{"formula": "Mn2SbPSe6", "case": "ultrathin sheet", "xc": "r²SCAN", "remark": "not the ground state", "net magnetic moment [μB per atom]": 0.8}
{"formula": "MnZnS2", "sg": "Cm", "case": "+1.5% biaxial strain in the (010) plane, other dimensions held", "xc": "GGA-PBEsol", "net magnetic moment [μB per atom]": 0.0}
{"formula": "CrI3", "case": "sheet", "xc": "WC", "net magnetic moment [μB per atom]": 0.8}
{"formula": "Mo2NiAg2O8", "sg": "P-1", "xc": "r²SCAN", "net magnetic moment [μB per atom]": 0.2}
{"formula": "Ni2Ir3CoSi3", "sg": "P3m1", "xc": "TPSS", "net magnetic moment [μB per atom]": 0.2}
{"formula": "Ni9PtFe2", "sg": "P4/mmm", "case": "(001)-plane biaxial strain: +2%", "xc": "GGA-PBEsol", "net magnetic moment [μB per atom]": 1.0}
{"formula": "CrCoS2Br2", "case": "ultrathin sheet, biaxial strain ε∥ = +0.5%", "xc": "GGA-PBE", "net magnetic moment [μB per atom]": 0.5}
{"formula": "SrCaMn2O6", "sg": "Fm-3m", "xc": "GGA-PBEsol", "remark": "not the ground state", "net magnetic moment [μB per atom]": 0.6}